Simulation summary

Within DFT (r2SCAN), a (010) slab of Sn$_2$AuPdLa (space group No. 11) (6.9 Å thick film) is found to have a surface energy of 1.0 J/m2. The (001) surface of MgMnF4 (space group C2/c) (3.6 Å film) was studied in HISS (remark: doubtful: it includes the strain energy of another functional's geometry), where its surface energy equals 0.5 J/m2. A (11$\bar{2}$0) slab of Mo$_2$VC$_2$ (space group No. 166) (10.3 Å thick film) was studied in DFT (r2SCAN), where its surface energy equals 3.0 J/m2. Within hybrid DFT (HSE06), a (010) slab of Rh$_2$B (space group No. 62) (7.5 Å thick film) (remark: doubtful: it includes the strain energy of another functional's geometry) is found to have a surface energy of 2.0 J/m2. Within DFT-LDA, the (10-10) surface of Zr2Sn (space group P63/mmc) (8.7 Å film) (remark: doubtful: it includes the strain energy of another functional's geometry) is found to have a surface energy of 1.9 J/m2. A (11$\bar{2}$0) slab of CoFeMn$_2$ (space group No. 160) (3.6 Å thick film) was studied in DFT (r2SCAN), where its surface energy equals 2.0 J/m2. Within PET-OMat-S (machine-learned potential), a (010) slab of NiZrGe (space group No. 62) (7.7 Å thick film) is found to have a surface energy of 1.9 J/m2. Within hybrid DFT (HSE06), a (101) slab of CuPt$_4$ (space group No. 87) (9.8 Å thick film) (remark: doubtful: it includes the strain energy of another functional's geometry) is found to have a surface energy of 2.2 J/m2.